Q: What does DD-r2SCANH with spin-orbit coupling give for K3Ta(O2)4 [I-42m]?
A: The excess of the least direct gap over the band gap by DD-r2SCANH is 0.15 eV.

Q: What does DD-r2SCANH with spin-orbit coupling give for TlZnAsO4 [P21]?
A: The excess of the least direct gap over the band gap by DD-r2SCANH is 0.10 eV.

Task: estimate the DD-r2SCANH with spin-orbit coupling result for KCu2TaSe4 [Ama2].
Answer: excess of the least direct gap over the band gap by DD-r2SCANH 0.03 eV

Task: estimate the DD-r2SCANH with spin-orbit coupling result for GaAl2N3 [Cmc2_1].
Answer: excess of the least direct gap over the band gap by DD-r2SCANH 0.00 eV

Task: estimate the DD-r2SCANH with spin-orbit coupling result for Cd2O(OH)2 [P-3m1].
Answer: excess of the least direct gap over the band gap by DD-r2SCANH 0.00 eV

Q: What does DD-r2SCANH with spin-orbit coupling give for ZnInAsTe [R3m]?
A: The excess of the least direct gap over the band gap by DD-r2SCANH is 0.00 eV.

Q: What does DD-r2SCANH with spin-orbit coupling give for CsLiZnTe2 [I-4m2]?
A: The excess of the least direct gap over the band gap by DD-r2SCANH is 0.00 eV.

Task: estimate the DD-r2SCANH with spin-orbit coupling result for Y3GaS6 [Cmc2_1].
Answer: excess of the least direct gap over the band gap by DD-r2SCANH 0.02 eV